crystal & symmetry & case & functional & unrelaxed formation energy E$_{f}$ [eV] & variation of the total magnetic moment [μB] \\
\hline
CuAgF$_{3}$ & P-1, No. 2 & neutral copper vacancy, 1e site (0.5, 0.5, 0), under Cu-rich conditions & r²SCAN & 4.89 & 1 \\